Task: estimate the RPBE on rescaled r2SCAN geometries result for a free-standing (110) nanofilm (thickness 0.76 nm) of NiSi₂ in Fm-3m (4 monolayers, 300 K, transport along [1-10]) (remark: not checked against measurements).
Answer: G_ball/W 5.01 G₀/nm, Sharvin conductance per unit area 0.501 ×10¹⁵ S/m², Sharvin conductance per unit area relative to the bulk value 0.842 and conductivity relative to bulk at the same constant relaxation time 0.824

Task: estimate the r2SCAN result for a free-standing (100) nanofilm (thickness 0.74 nm) of AlRh in Pm-3m (thickness 5 atomic layers, two Al-terminated surfaces, T = 300 K, I ∥ [011]) (remark: not checked against measurements; magnetic here, unlike the bulk, perhaps spuriously; functionals differ widely on its moments).
Answer: G_ball/W 6.50 G₀/nm, Sharvin conductance per unit area 0.677 ×10¹⁵ S/m², Sharvin conductance per unit area relative to the bulk value 1.64, conductivity relative to bulk at the same constant relaxation time 0.964 and relative contribution of the higher-conductance spin channel to the ballistic conductance 50 %